First-principles data

We ran r2SCAN meta-GGA on CaLaPt8B2 [P6/mmm] and found that its density is 14.87 g/cm³, its energy above competing phases is -25 meV/atom, its cohesive energy is 6.17 eV/atom and its states at Fermi level is 0.30 per eV per atom.

When a (112̄0)-oriented Mg₃TeO₆ surface [#148] is calculated with r2SCAN meta-GGA, the surface energy is 1.3 J/m².

We ran derived from the RPA on the spins' coupling (on r2SCAN+U's orbitals) on BiMn₂O₂(AsO₄) [#62] and found that its absolute difference in energy between parallel spins and the best other order by the RPA is 11 meV per magnetic atom.

We ran r2SCAN+D4 on a (100)-oriented P surface [#12] and found that its surface energy is 0.1 J/m².

We ran r2SCAN meta-GGA on cubic SrCl₂ and found that its formation energy is -2.9 eV per atom. In experiments on it, the formation enthalpy is -828.9 kJ/mol (cubic, 298 K).

We ran r2SCAN meta-GGA on Si2N3H [Cmc21] and found that its density is 2.74 g/cm³, its energy above competing phases is -20 meV/atom and its cohesive energy is 5.43 eV/atom.

When SrNb4O6 [P4/mmm] is calculated with r2SCAN meta-GGA, the formation energy is -2.6 eV per atom.

We ran r2SCAN meta-GGA on LaIr2Ge2 [P4/nmm] and found that its formation energy is -0.9 eV per atom.